{"compound": "NbTa2W3", "space_group": "P2/m", "method": "DFT-r2SCAN", "mean distance from the Nb site to its 8 nearest neighbours [Å]": 2.790}
{"compound": "monoclinic NbTa2W2", "space_group": "C2/m", "method": "DFT-r2SCAN", "mean distance from the Nb site to its 8 nearest neighbours [Å]": 2.819}
{"compound": "monoclinic Nb3Ta", "space_group": "P2/m", "method": "DFT-r2SCAN", "mean distance from the Nb site to its 8 nearest neighbours [Å]": 2.860}
{"compound": "monoclinic Mo2NbTa", "space_group": "C2/m", "method": "DFT-r2SCAN", "mean distance from the Nb site to its 8 nearest neighbours [Å]": 2.788}